Calculated properties

## Bi2TaVO8 (#13), m/n superlattice, m = 2, n = 2
PBEsol results
mh* (harmonic average over directions): 0.783 m_0

## MgAsP (I212121), 1 + 1 superlattice
SG4 results
mh* (harmonic average over directions): 0.271 m_0
arithmetic mean of the Voigt and Reuss shear moduli: 16.59 GPa
polycrystalline Young's modulus (Hill): 43.84 GPa
highest zone-center phonon frequency of the computed cell: 383.4 cm^-1
ν_VRH: 0.321
longitudinal wave speed cL in a polycrystal: 4.379 km s⁻¹

## Ga2SSe2 (#109)
r2SCAN results
mh* (harmonic average over directions): 0.447 m_0
50th-percentile optical transition energy: 5.994 eV

## CsKNbVN4 (#25), m/n superlattice, m = 2, n = 2
PBEsol results
remark: doubtful
mh* (harmonic average over directions): 0.342 m_0

## BaGaSb (#156)
r2SCAN results
remark: doubtful: the gap is so narrow that the bands may be inverted
mh* (harmonic average over directions): 0.313 m_0

## K2CAs2 (#12)
r2SCAN+D3(BJ) results
mh* (harmonic average over directions): 1.145 m_0

## ordered K0.5Na0.5CuTe (#164)
PBEsol results
mh* (harmonic average over directions): 0.165 m_0
arithmetic mean of the Voigt and Reuss shear moduli: 20.26 GPa
polycrystalline Young's modulus (Hill): 50.84 GPa
C11: 103.2 GPa
C12: 41.87 GPa
C13: 13.29 GPa

## ordered Y2CSe0.5S0.5 (#160), m/n superlattice, m = 1, n = 1
r2SCAN results
remark: doubtful
mh* (harmonic average over directions): 0.666 m_0

## ordered CdSe0.25Te0.75 (#156)
PBEsol results
mh* (harmonic average over directions): 0.137 m_0

## HfTiFe3As2 (#160), m/n superlattice, m = 1, n = 1
PBEsol results
mh* (harmonic average over directions): 0.501 m_0

## AlGaS2Te (#44), m/n superlattice, m = 1, n = 1
TASK results
mh* (harmonic average over directions): 1.958 m_0
50th-percentile optical transition energy: 7.151 eV

## CsZnP (#194)
r2SCAN results
mh* (harmonic average over directions): 0.222 m_0
arithmetic mean of the Voigt and Reuss shear moduli: 26.90 GPa
polycrystalline Young's modulus (Hill): 65.60 GPa
C11: 101.4 GPa
C12: 27.53 GPa
C13: 9.38 GPa

## ordered SrSbO2Br0.5Cl0.5 (#6), m/n superlattice, m = 1, n = 1
PBEsol results
mh* (harmonic average over directions): 1.144 m_0

## MoTaO4 (#10)
r2SCAN+D3(BJ) results
mh* (harmonic average over directions): 1.303 m_0
highest spin moment of any atom: 2.449 Bohr magnetons

## TiGeO4 (P21), 4 + 4 superlattice
HSE06 results
remark: doubtful
mh* (harmonic average over directions): 2.819 m_0

## PbFCl-type lanthanum fluoride selenide (#129)
r2SCAN results
mh* (harmonic average over directions): 0.501 m_0